rev-vdW-DF2 predicts that SiClI2* → SiClI* + I* on the Si-terminated CoSi2(111) surface (remark: this method missed its lab check) has an activation energy from the adsorbed reactant of 0.01 eV.
rev-vdW-DF2 gives the reaction CuH* → Cu* + H* on Cu(111) (remark: this method missed its lab check) an activation energy from the adsorbed reactant of 0.02 eV.
rev-vdW-DF2 gives one W atom on free-standing monolayer 1H-TaS2 with one Ta vacancy (remark: not checked against measurements; the atom falls into the opening, which then holds it; a hop in from further out wasn't calculated; leaving the opening costs more) a through-sheet diffusion barrier from where the atom lands of 0.00 eV.
ωB97M-V//ωB97X-D3(BJ) predicts that the gas-phase dissociative ionization e⁻ + nPrSH → CH2CH2SH⁺ (rearranged) + CH3 + 2 e⁻ (parent molecule: 1-propanethiol) (remark: not checked against measurements) has a thermochemical threshold at 0 K of 10.41 eV.